DFT results

niobium(IV) sulfide (P6₃/mmc) / rVV10 / mean density of states in a window of roughly ±0.4 eV centred on EF: 0.615 states/eV per atom
SrCaAu₂Zn₂ (P2₁/c), (2,2) superlattice / PBEsol / mean density of states in a window of roughly ±0.4 eV centred on EF: 0.525 states/eV per atom
Nb4C3 (R-3m) / SOGGA (remark: doubtful: it includes the strain energy of another functional's geometry) / formation enthalpy: -0.64 eV per atom
Co3Pt (Pmmn) / EAM (force field) / bulk modulus B: 216 GPa
WBC (P2/m), (1,1) superlattice / r²SCAN+SOC / volume per atom: 9.0 Å³ per atom
Sr2AgPdAu8 (P-6m2), 2 + 2 superlattice / PBEsol / mean density of states in a window of roughly ±0.4 eV centred on EF: 0.340 states/eV per atom
BaSrAu₃Al₄As (P-4m2), (2,2) superlattice / PBEsol / volume per atom: 21.5 Å³ per atom
Ni2Zn2Ge (P-3m1) / HSE06 / volume per atom: 13.6 Å³ per atom